Calculated properties

According to LDA, YZr2Ga in Cmcm (remark: doubtful: it includes the strain energy of another functional's geometry) has a heat of formation of -0.3 eV per atom.

At the PBEsol level, ordered Hf$_{0.5}$Zr$_{0.5}$Pt$_8$ in C2/m shows an atomic volume of 15 Å3/atom.

According to PBEsol, TiAl8 in I4/mmm has a calculated E$_{gap}$ of 0.0 eV.

At the HSE06 level, NaAlI$_4$ in I$\bar{4}$ shows a lattice parameter a of 7.202 Å and a cell length c of 11.46 Å.

At the r2SCAN level, a (001)-oriented surface of Fe$_2$Pd$_5$ in C2/c (7.0-Å-thick slab) (remark: doubtful: it includes the strain energy of another functional's geometry) shows a specific surface energy of 1.8 J/m^2.

At the PBEsol+DMFT level, a (100) thin film of Ta$_2$WB$_2$ (≈12-Å-thick layer with the outermost Ta substituted by Nb, indices in the ordered crystal's lattice basis) shows a calculated E$_{gap}$ of 0.0 eV.

At the r2SCAN level, a neutral Mg vacancy (next to 4 S) in Mg3Cd3S5Te in Cm (36-atom cell, from the pure elements) shows a ΔE$_f$ of 5.9 eV.

According to r2SCAN, the (100) surface of ZnGeO3 in Pnma (10.1 Å film) has a specific surface energy of 1.2 J/m^2.

At the SG4 level, Pd$_2$Bi in P$\bar{6}$2m shows a near-Fermi-level density of states (DOS, window half-width ≈ 0.4 eV) of 0.493 states/eV per atom.

At the HSE06 level, neutral V$_{\mathrm{La}}$ in CaLaCo$_4$ in F$\bar{4}$3m (calculated in a cell of 24 atoms) (remark: doubtful: the cells may be in different spin or electronic states, so their differences needn't come from the stated change) shows a near-Fermi-level density of states (DOS, window half-width ≈ 0.4 eV) of 0.404 states/eV per atom, a spin polarisation near the Fermi level of -42.52 %, a M$_{tot}$ per cell of 22.59 Bohr magnetons and a largest on-site spin moment of 1.865 Bohr magnetons.

At the PBEsol level, In substituting for Mg in Ca3Mg2Ag in P4/mmm (1 in 8) shows a ΔE$_{sub}$ of -0.9 eV.

At the TASK level, Al$_{\mathrm{Si}}$ (site 2 of 3) in Ru$_7$Ge$_2$Si$_5$ in P4/mmm (20% Al substitution) shows a near-Fermi-level density of states (DOS, window half-width ≈ 0.4 eV) of 0.158 states/eV per atom.